First-principles data

According to LDA, strontium tungsten oxide (SrW4O12) (Im-3m, No. 229) has an average DOS within approximately ±0.4 eV of the Fermi level of 0.138 states/eV per atom. At the r²SCAN level, a neutral Ni self-interstitial in HfNiAl5 intermetallic (P4/mmm, No. 123) (28-atom cell) shows an average DOS within approximately ±0.4 eV of the Fermi level of 0.351 states/eV per atom. According to GGA-PBEsol, neutral In on the Ba site (18-fold site) in Ba3In5 intermetallic (P6_3/mmc, No. 194) (32-atom cell) has an average DOS within approximately ±0.4 eV of the Fermi level of 0.573 states/eV per atom. According to GGA-PBEsol, Sr6AlGaO2 (Fm-3m) has an average DOS within approximately ±0.4 eV of the Fermi level of 0.705 states/eV per atom, a VRH shear modulus G of 22.09 GPa, a Young's modulus E in the Hill approximation of 56.53 GPa, an ω_max(Γ) of the simulation cell of 305.4 1/cm, a Poisson's ratio (Voigt–Reuss–Hill average) of 0.280 and a polycrystalline longitudinal sound velocity of 4.186 km/s. At the r²SCAN level, a neutral Ca vacancy in Ca2Pt3Cu (R-3m) (24-atom cell) shows an average DOS within approximately ±0.4 eV of the Fermi level of 0.451 states/eV per atom. At the r²SCAN level, Ce substituting for La in La2Ni2GeAs (P-6m2) (1 in 8) shows an average DOS within approximately ±0.4 eV of the Fermi level of 0.875 states/eV per atom. According to GGA-PBEsol, scandium indium bismuth oxide (ScInBiO2) (I4mm, No. 107) has an average DOS within approximately ±0.4 eV of the Fermi level of 0.217 states/eV per atom and a mixing energy relative to Sc2BiO2 and In2BiO2 in the I4/mmm structure of 6.699 meV atom⁻¹. At the MS1 level, Nb substituting for W in Ta2WMoS8 (P-6m2) (1 in 4) shows an average DOS within approximately ±0.4 eV of the Fermi level of 0.397 states/eV per atom. At the r2SCAN+D3(BJ)-ATM level, neutral Cu on the Pd site (site 2 of 4) in Pd9CuIn2 intermetallic (P4/mmm, No. 123) (24-atom cell) shows an average DOS within approximately ±0.4 eV of the Fermi level of 0.711 states/eV per atom. At the rMS-RPBEl level, an Au atom occupying an Ag lattice site (14-fold site) in LaAg8Cu4 intermetallic (C2/m, No. 12) (1 in 16) shows an average DOS within approximately ±0.4 eV of the Fermi level of 0.350 states/eV per atom. According to r²SCAN, HfZrNb3MoN6 (Amm2, No. 38) has an average DOS within approximately ±0.4 eV of the Fermi level of 0.331 states/eV per atom and a mixing energy relative to Hf2Nb3MoN6 and Zr2Nb3MoN6 in the Amm2 structure of 1.923 meV atom⁻¹. At the r²SCAN level, a neutral Si monovacancy (5-fold site) in europium rhodium silicide (EuRhSi3) (I4mm, No. 107) (25-atom cell) shows an average DOS within approximately ±0.4 eV of the Fermi level of 1.251 states/eV per atom, a spin polarisation near the Fermi level of 72.31 %, a total spin moment ms of the cell of 33.55 Bohr magnetons and a max. atomic spin moment ms of 6.373 Bohr magnetons. At the r2SCAN+SOC level, a Cd atom occupying an Al lattice site in CaZn4Al2 intermetallic (I4/mmm, No. 139) (1 in 8) shows an average DOS within approximately ±0.4 eV of the Fermi level of 0.342 states/eV per atom. According to HSE, substitutional Sn in Cu (1 in 27) has an average DOS within approximately ±0.4 eV of the Fermi level of 0.253 states/eV per atom. At the r²SCAN level, a Pd atom occupying a Cu lattice site in barium copper oxide (Ba2CuO3) (Immm, No. 71) (1 in 5) shows an average DOS within approximately ±0.4 eV of the Fermi level of 0.101 states/eV per atom. At the HSE level, an Al atom occupying a Ge lattice site in filled skutterudite BaPt4Ge12 (8.33% Al) shows an average DOS within approximately ±0.4 eV of the Fermi level of 0.374 states/eV per atom. According to r²SCAN, a neutral O monovacancy (next to 3 Cu and 1 Mg) in magnesium copper oxide (MgCu2O4) (Imma, No. 74) (28-atom cell) (remark: doubtful) has an average DOS within approximately ±0.4 eV of the Fermi level of 0.382 states/eV per atom, a spin polarisation near the Fermi level of -69.22 %, a total spin moment ms of the cell of 2.027 Bohr magnetons and a max. atomic spin moment ms of 0.785 Bohr magnetons. According to r²SCAN, Fe substituting for V (site 1 of 3) in TiTa2V3C3 (P3m1) (1 in 12) has an average DOS within approximately ±0.4 eV of the Fermi level of 0.533 states/eV per atom. According to AM05, a K atom occupying a Sc lattice site in AlB2-type ScB2 (1 in 8) has an average DOS within approximately ±0.4 eV of the Fermi level of 0.313 states/eV per atom. According to BLYP, Pt substituting for Fe in FeGe2 (I4/mcm) (1 in 8) has an average DOS within approximately ±0.4 eV of the Fermi level of 0.535 states/eV per atom, a spin polarisation near the Fermi level of -19.91 %, a total spin moment ms of the cell of 7.935 Bohr magnetons and a max. atomic spin moment ms of 1.635 Bohr magnetons. According to HSE, an As atom occupying a Sn lattice site in CaIrSn intermetallic (P31m, No. 157) (1 in 9) has an average DOS within approximately ±0.4 eV of the Fermi level of 0.340 states/eV per atom. According to r²SCAN, Y4Ni2Si3Ge (Cm) has an average DOS within approximately ±0.4 eV of the Fermi level of 0.499 states/eV per atom, a spin polarisation near the Fermi level of 21.60 % and a max. atomic spin moment ms of 0.244 Bohr magnetons. According to HSE, Sr2IrZn intermetallic (R3m, No. 160) has an average DOS within approximately ±0.4 eV of the Fermi level of 0.500 states/eV per atom. At the r²SCAN level, a Cu atom occupying a Zn lattice site in TiNbZn4 intermetallic (F-43m, No. 216) (1 in 16) (remark: doubtful: the cells may be in different spin or electronic states, so their differences needn't come from the stated change) shows an average DOS within approximately ±0.4 eV of the Fermi level of 0.609 states/eV per atom.